Simulation summary

4H-SiC [P6$_3$mc, no. 186], S$_{C}$, 4H, q = 0, Cs symmetry by RPBE at r2SCAN's lattice → average S–Si bond length over 3 bonds to the defect S 2.193 Å